DFT results

formula & space group & system & functional & substitution energy E$_{sub}$ [eV] \\
\hline
In6NPAs4 & Pm & Si substituting for As (site 2 of 4), 1 in 8 & PET-OMAD-S+D3(BJ) (machine-learned potential) & 1.34 \\